Computed values

BST 50/50 [I4mm, tetragonal] by HSE06, of the electrons alone, at long wavelengths → birefringence Δn 0.082, real part of the refractive index 2.222; vs experiment: Ba0.5Sr0.5TiO3 (alloy, Pm-3m): refractive index = 2.45 (film, at 470 nm, 298 K)